{"formula": "orthorhombic Mn₂Fe₃Al₃(010)", "sg": "Immm", "case": "3.9-Å-thick slab", "xc": "PBEsol", "remark": "doubtful", "density of states within about 0.2 eV of the Fermi energy [states/eV per atom]": 1.054, "near-EF spin polarization [%]": -27.72, "maximum atom-resolved spin moment [μ_B]": 2.272}
{"formula": "cubic WIr₇", "sg": "Fm3̄m", "xc": "r2SCAN", "density of states within about 0.4 eV of the Fermi energy [states/eV per atom]": 0.682}